First-principles data

Ba3ZnO4 [Pnma]
functional: DFT-HSE06
computed minimum direct band gap: 4.35 eV
computed band gap including spin-orbit coupling: 4.35 eV

orthorhombic Au3AsS4 [Pmn21]
functional: DFT-HSE06
computed minimum direct band gap: 2.30 eV
computed band gap including spin-orbit coupling: 2.13 eV
D_calc: 6.17 g/cm³
energy relative to competing phases: 179 meV/atom

L11 PdAg [R-3m], (0001) surface
functional: r2SCAN+rVV10
γ_surf: 1.6 J m-2

tetragonal CaZnBi2 [I4/mmm]
functional: DFT-r2SCAN
D_calc: 7.83 g/cm³
energy relative to competing phases: 52 meV/atom
crystal binding energy relative to isolated atoms: 2.48 eV/atom
N(EF): 0.18 per eV per atom